(110) PtIrW2 surface (space group P4/mmm, #123), 9.6 Å slab by r2SCAN meta-GGA → average nearest-neighbor distance ⟨dNN⟩ 2.677 Å, film thickness measured between the outermost atomic centers 7.617 Å, shortest nearest-neighbor distance 2.634 Å